DFT results

Q: What does DFT-PBEsol give for Ga<sub>4</sub>Al<sub>2</sub>As<sub>3</sub>P<sub>3</sub> (#156)?
A: The lowest optical phonon at the zone centre (negative if imaginary) is 42.08 cm⁻¹.

Q: What does r²SCAN+D3(BJ) give for ICl (#63)?
A: The calculated smallest direct gap is 1.810 eV.

Q: What does DFT-HSE06 give for BaScCuSe<sub>3</sub> (#63)?
A: The calculated band gap is 1.5 eV.

Task: estimate the r²SCAN+rVV10 result for Na<sub>4</sub>Hg<sub>4</sub>TeSe<sub>3</sub> (#8).
Answer: formation energy -0.6 eV/atom

Task: estimate the DFT-r2SCAN result for Zr<sub>2</sub>GaC (#166).
Answer: formation energy -0.9 eV/atom

Task: estimate the DFT-PBEsol result for Ru2Al7 (P-31m) (remark: doubtful).
Answer: density of states within about 0.2 eV of the Fermi level 0.557 states/eV per atom

Task: estimate the rVV10 result for Zr<sub>3</sub>S<sub>4</sub>Se<sub>2</sub> (#157).
Answer: highest zone-centre vibration of the computed cell 300.4 cm⁻¹

Q: What does WC give for Hf2RuRh (Fm-3m)?
A: The calculated band gap is 0.0 eV.

Q: What does DFT-r2SCAN give for TaW<sub>2</sub>MoAs<sub>4</sub> (#38)?
A: The phonon-limited resistivity at 300 K is 26 μΩ cm.

Q: What does HISS give for Ge<sub>3</sub>Pb<sub>3</sub>C<sub>2</sub> (#25)?
A: The density of states within about 0.2 eV of the Fermi level is 0.184 states/eV per atom.

Task: estimate the DFT-PBEsol result for CdZnHg<sub>2</sub>Se<sub>3</sub>Te (#8).
Answer: formation energy -0.3 eV/atom

Q: What does DFT-r2SCAN give for ordered Mo<sub>0.5</sub>W<sub>0.5</sub>Au<sub>4</sub> (#65)?
A: The density is 18.11 g/cm³, the mean distance to the nearest neighbour is 2.838 Å, the lattice constant a is 4.023 Å, the lattice constant b is 21.02 Å, the lattice constant c is 4.023 Å and the mean distance from the Mo site to its 12 nearest neighbours is 2.837 Å.